harmonic transition-state theory on rev-vdW-DF2 predicts that the reaction MoH2Cp2* → MoH2(Cp)* + (Cp)* on Mo(321) (remark: this method missed its lab check on barriers; an adsorbate's ring lies on the surface, and has nearly left its metal; the saddle has no imaginary mode on a rigid slab; it probably has a faster way to split) has a log10 kf(200 °C) in s⁻¹ of 12.4, a log10 kf(300 °C) in s⁻¹ of 12.5 and a log10 kf(400 °C) in s⁻¹ of 12.5.
harmonic transition-state theory on optB88-vdW//rev-vdW-DF2 predicts that the dissociation of adsorbed CCCHCHO into adsorbed CHCHCC and O on Rh(100) (remark: the same calculation in rev-vdW-DF2 missed its lab check on barriers) has a log10 kf(200 °C) in s⁻¹ of 0.7, a log10 kf(300 °C) in s⁻¹ of 2.8, a log10 kf(400 °C) in s⁻¹ of 4.3 and a log10 kb (s⁻¹ per site, unit coverages) at 300 °C of 0.9.